With rev-vdW-DF2, we obtain for SnPt2Sb2Te6 (No. 160) ((0001) in-plane biaxial strain of -3%) an average DOS within approximately ±0.4 eV of the Fermi level of 0.490 states/eV per atom, a strain energy Es of 7.408 meV atom⁻¹ and a half-trace of the in-plane stress tensor (compression negative) of -1.673 GPa.